DFT results

* amorphous Ga-Zn-O with Ga:Zn = 1:2, Ga atom (bonded to 4 O; 2.95 Å from the defect) at an O vacancy (charge 0; the missing O was bonded to 4 Zn; nearest metals Zn at 1.5 Å, Zn at 1.5 Å, Zn at 1.8 Å, Ga at 2.9 Å and Zn at 3.0 Å): r²SCAN (remark: not checked against measurements; a learned potential made the glass; with the core hole its sign may differ) initial-state Ga 1s binding-energy shift (relative to its element's mean in the defect-free film) -0.75 eV, initial-state Ga 1s binding-energy shift (relative to the same atom without the defect) -0.40 eV
* clean W(110) surface, reaction [C2H5O]* + Hf(NEtMe)4 → NEtMe* + [C2H5O]Hf(NEtMe)3 (Hf(NEtMe)4 = tetrakis(ethylmethylamido)hafnium) at a full inhibitor layer of ethanol (bound by EtOH → C2H5O* + ½ H2; 6.7 per nm²), less one molecule per cell,, surface cell area 1.48 nm²: optB88-vdW//r2SCAN+rVV10 (remark: not checked against measurements; an inhibitor lifts off the surface, over an unknown barrier; from a constrained structure, not a true saddle; the reference layer relaxed to a lower form) transition-state energy (relative to the separated reactants) 2.38 eV, activation barrier (from the adsorbed state) 3.44 eV
* single Mo adatom on Ti-substituted Cu(111) (Ti in 1/4 of the top layer): r2SCAN+rVV10 (remark: this method missed its lab check on metal adatoms; the added element's arrangement is assumed) adsorption energy from the free atom (negative if bound) -2.758 eV
* gas-phase dissociative ionization e⁻ + GaMe2(SiMe3) → GaMe(SiMe3) + CH3⁺ + 2 e⁻: r2SCAN-D4//ωB97X-D3(BJ) (remark: not checked against measurements) thermochemical threshold energy at 0 K 13.02 eV
* Si(110) with each topmost Si atom capped by a single H, band of the symmetric Mo-O stretch of O bonded to Mo (one mode per cell) at the reacting site after the step Si-H* + MoO2Cl2 → Si-MoO2Cl* + HCl, 1.3 nm² surface cell: rev-vdW-DF2 (remark: not checked against measurements; the product may have lower forms) infrared intensity (per cell, field normal to the surface) 13 km/mol
* polar orthorhombic (Pca21) ZrO2 with Sc on 6.25% of the cation sites and Ta on 6.25% of the cation sites, stress-free, one quasi-random Zr28Sc2Ta2O64 cell, single domain, axis 1 the long one and 3 along the polarization as counted from fluorite: r2SCAN+rVV10 (remark: not checked against measurements) elastic constant C44 87 GPa, elastic constant C55 88 GPa, elastic constant C66 125 GPa
* amorphous mixed oxide of indium, gallium and zinc in the atomic proportions 2:2:1, O atom (bonded to 1 In and 2 Ga; 2.77 Å from the defect) at interstitial H (charge -1; as H on metal; nearest metals In at 1.9 Å, In at 1.9 Å, Zn at 3.0 Å, Ga at 3.3 Å and In at 3.4 Å): r²SCAN (remark: such values missed their lab check; a learned potential made the glass; usually not the lowest form at this charge) quadrupole coupling C_Q of ¹⁷O 5.17 MHz, field-gradient asymmetry η 0.32
* HBr on 4H-SiC(0001) terminated by one OH group per surface Si atom, molecularly adsorbed at 1.02 per nm²: r2SCAN+rVV10 (remark: an idealized termination) deformation energy of the surface 0.05 eV, deformation energy of the adsorbate 0.02 eV, interaction energy of the deformed adsorbate and surface -0.38 eV, nonlocal dispersion term of the adsorption energy -0.12 eV, zero-point energy change on adsorption 0.05 eV, highest harmonic wavenumber of the adsorbate 2225 cm-1
* gas-phase dissociation InMe2(nBu)⁻ → InMe2⁻ + nBu: ωB97M-V//ωB97X-D3(BJ) (remark: not checked against measurements) dissociation energy at 0 K 1.60 eV
* inverse spinel dizinc stannate (P4122), boron dopant on a zinc site, lattice site of multiplicity 4 and Wyckoff letter a, bonded to 6 O, bond lengths averaging 2.13 Å: r2SCAN with HSE06 band edges (remark: a further charge may be stable; this method missed its lab check) highest stable charge 1 e, lowest stable charge 0.00 e
* thermal (plasma-free) ALD of Rh on Rh(111), Rh(CH2CHCH2)(CO)2 + HCHO chemistry, doses: 10 Pa for 2 s then 100 Pa for 10 s, with 5 s purges: a mean-field microkinetic model on rev-vdW-DF2 (worse than guessing on published processes) (remark: this model missed its lab check; the model has no sink for the precursor's carbon, so any that stays limits growth; self-limited growth, with solid C favoured) net Rh growth per cycle (100 °C) 0.18 atoms/nm², net Rh growth per cycle (200 °C) 0.65 atoms/nm²
* m-hafnium dioxide, aluminum dopant on a hafnium site, charge +1, spin 1, about C1 symmetry, nucleus: O with 3 Hf at 2.05 to 2.15 Å, 4.65 Å from the atom with the most spin: r2SCAN on HSE06 geometries (remark: a lower, rearranged state exists) net spin on the atom (in its Voronoi cell) 0.105 electrons
* hexagonal boron nitride, nitrogen vacancy, at the measured lattice, charge 0, spin 1/2, about Cs symmetry, nucleus: N with 3 B at 1.43 to 1.46 Å, 3.78 Å from the atom with the most spin, mean of 2 alike: r2SCAN on HSE06 geometries quadrupole coupling eQVzz/h of ¹⁴N 0.57 MHz, net spin on the atom (in its Voronoi cell) 0.011 electrons
* gold dialuminide (AuAl2) (Fm-3m), cubic fluorite phase, [100] tensile loading, zero lateral and shear stresses: r²SCAN strain energy (at 1% tensile strain) 0.4 meV/atom, strain energy (at 2.5% tensile strain) 2.6 meV/atom, strain energy (at 5% tensile strain) 10.3 meV/atom, strain energy (at 7.5% tensile strain) 22.6 meV/atom, strain energy (at 10% tensile strain) 39.1 meV/atom, strain energy (at 12.5% tensile strain) 60.1 meV/atom
* amorphous mixed oxide of indium, gallium and zinc in the atomic proportions 2:1:1, O atom (bonded to 2 In, 1 Ga and 1 Zn; 3.42 Å from the defect) at an O vacancy (charge 0; the missing O was bonded to 2 In, 1 Ga and 1 Zn; nearest metals Zn at 1.4 Å, In at 2.3 Å, In at 2.4 Å, Ga at 2.4 Å and Zn at 3.5 Å): r²SCAN (remark: not checked against measurements; a learned potential made the glass; it may ionize in a larger cell; with the core hole its sign may differ) initial-state O 1s binding-energy shift (relative to its element's mean in the defect-free film) 0.13 eV, initial-state O 1s binding-energy shift (relative to the same atom without the defect) 0.26 eV
* amorphous phase of InGaZnO4 (3 K/ps quench), Ga atom (bonded to 4 O at 1.82 to 1.87 Å), quenched structure 5, no defects: r2SCAN with semicore states (remark: such values missed their lab check; a learned potential made the glass) quadrupole coupling C_Q of ⁷¹Ga -10.4 MHz
* L21 YAu2In, r2SCAN lattice parameters and atomic positions: LAK ballistic conductance per area (across the (001) plane) 0.621 ×10¹⁵ S/m², ballistic conductance per area (across the (110) plane) 0.617 ×10¹⁵ S/m², ballistic conductance per area (across the (111) plane) 0.657 ×10¹⁵ S/m²
* (-111)-oriented monoclinic ZrO2 after surface hydroxylation (4.5 × 10¹⁴ OH/cm² in bridging sites), surface O atom (bonded to 3 Zr, and to Hf of the adsorbate; 0.6 Å below the adsorbate-free surface's top heavy atom) beside reacted Hf(NEtMe)4 (turned into C12H33HfN4 (with H from the slab, on O and Zr)), surface coverage 0.75 nm⁻²: r2SCAN ΔSCF on r2SCAN+rVV10 geometries (remark: its lab check passed, but had no case like this; other products may be lower) core-level O 1s binding energy (from the vacuum level of the adsorbate-free surface, calibrated to one measured line) 534.46 eV, core-level O 1s binding-energy shift (relative to the substrate's own line) -0.20 eV, initial-state part of the O 1s shift (relative to the substrate's own line) -0.05 eV, final-state (screening) part of the O 1s shift (relative to the substrate's own line) -0.15 eV
* cleavage of the SiCl3SiHCl–Cl bond in gas-phase Si2HCl5, parent molecule: pentachlorodisilane: CCSD(T)//ωB97X-D3(BJ) (remark: not checked against measurements) bond dissociation energy at 0 K 4.59 eV
* polar orthorhombic (Pca21) ZrO2 with La on 6.25% of the cation sites, Ce on 3.12% of the cation sites and compensating vacancies on 1.56% of the O sites, stress-free, one quasi-random Zr29La2CeO63 cell: GGA-PBEsol (remark: not checked against measurements) mean optical permittivity 5.54
* an adlayer of TaCp on Al-terminated Al3Ta(110), 1.86 nm² cell: RPBE//rev-vdW-DF2 (remark: not checked against measurements; at best metastable in rev-vdW-DF2; a forced packing, past saturation) mean formation energy per adsorbate (4.8 per nm², against Ta(s), CH4(g) and H2(g)) 7.50 eV
* SiFN(CH3)2* → N(CH3)2* + SiF* on the Si-terminated C49-TiSi2(021) surface (a < c < b): rev-vdW-DF2 N-Si distance in the transition state (breaking bond) 2.40 Å, magnitude of the transition state's imaginary frequency (rigid slab) 138 cm-1, net Bader charge on the adsorbate in the transition state -0.80 e, zero-point correction to the forward barrier -0.05 eV
* gaseous Si(NHtBu)2, name: bis(tert-butylamido)silicon: B2GP-PLYP-D3(BJ)//ωB97X-D3(BJ) (remark: not checked against measurements) vertical ionization energy 7.93 eV, adiabatic ionization energy 7.29 eV
* acetylacetone (enol) adsorbed on diamond(100)-(2×1), with one H on each dimer atom, molecularly adsorbed at 0.99 per nm²: r2SCAN+rVV10 net Bader charge on the adsorbate -0.01 e, vacuum level shift on adsorption -0.15 eV
* α-cristobalite SiO2(101) with 4.9 single silanols per nm², etch step (*O)Si(CH3)3 + HCl(g) → *OH + SiCl(CH3)3(g) (HCl breaking the last Si-O back bond), 1.63 nm² cell: HSE06-D3(BJ)//r2SCAN+rVV10 with a CCSD(T) cluster correction (remark: r2SCAN+rVV10 missed its lab check on barriers) activation barrier (from the adsorbed state) 1.27 eV, transition-state energy (relative to the separated reactants) 1.10 eV, reverse barrier (from the adsorbed products) 1.23 eV, overall barrier (largest rise from any state to a later one, desorption included) 1.27 eV
* polar Pca2₁ HfO2 containing Ba on 3.12% of cation sites together with compensating O-site vacancies on 1.56% of O sites, film orientation (001), biaxial strain +3%, alloy model: one Hf31BaO63 SQS, domain state: single, tensor axes: 1 = long axis, 3 = P direction from the fluorite reference: r2SCAN+rVV10 (remark: not checked against measurements) elastic constant C44 81 GPa, elastic constant C55 41 GPa, elastic constant C66 87 GPa
* H interstitial in a stack of amorphous HfO2 between two Ti3AlC(001) electrodes, interface 1, 0.9 Å from the electrode's surface plane, 7.2×10¹³ /cm²: GGA-PBEsol (remark: one site in one model) number of Bader electrons that the electrode gains from the defect -0.65, Bader charge of the H atom -0.77 e
* Fe(CO)3⁻ + N2⁺ ion-pair channel of gas-phase Fe(CO)3(N2) under electron impact: r2SCAN-D4//ωB97X-D3(BJ) (remark: not checked against measurements; a ground state's spin is unsure) thermochemical threshold energy at 0 K 14.51 eV
* zinc monoxide (ZnO), lithium dopant on a zinc site, q = -1: r²SCAN distance from Li to O (the 4 nearest O) 1.98 Å, stretching force constant between Li and O (the 4 nearest O) 1.5 eV/Å²
* isolated neutral Lu–Tl atom pair, state: lowest found, energy reference: free atoms: scalar-relativistic MP2 (remark: not checked against measurements; lacks spin-orbit coupling, which matters here) interaction energy (2 Å apart) 4.614 eV, interaction energy (2.2 Å apart) 1.205 eV, interaction energy (2.4 Å apart) -0.374 eV, interaction energy (2.6 Å apart) -1.020 eV
* β-Si3N4(0001) (6.0 NH2/nm², 6.0 NH/nm²), F atom (bonded to Cl; accepting an H bond from N; one of 3 alike) of intact adsorbed ClF3, surface coverage 0.67 nm⁻²: HSE06 ΔSCF on r2SCAN+rVV10 geometries (remark: its lab check passed, but had no case like this; at best metastable, as a reacted form is lower; less sure, as electrons probably drifted into a level that the hole pulls down) core-level F 1s binding energy (from the vacuum level of the adsorbate-free surface, calibrated to one measured line) 687.90 eV
* bare (111) facet of bixbyite-structured Y2O3, top Y atom (originally bonded to 5 O) carrying 2 acac (the surface has 2 H on its O atoms), 1.94 nm² supercell: r2SCAN+rVV10 (remark: a state may be metastable) Bader charge of the Y atom 2.20 e, total Bader charge of the ligands -1.75 e, outward displacement of the Y atom 0.02 Å, length of the Y atom's shortest bond to the surface 2.18 Å, number of the Y atom's remaining bonds to the surface 4